According to r²SCAN, magnesium at a Σ13 (510)[001] symmetrical tilt grain boundary in body-centered cubic molybdenum (occupying Mo lattice sites, 3.95 solutes per nm²) has a smallest distance between an magnesium atom and any molybdenum atom of 3.00 Å, a nearest-neighbor Mg-Mg distance (shortest) of 3.15 Å, a Bader charge q_B of the Mg impurity of 1.53 e and a change in grain boundary normal expansion with respect to the clean boundary of 0.19 Å.